Calculated properties

[r²SCAN] α-Zn₂V₂O₇ (111̄): surface energy = 0.55 J/m²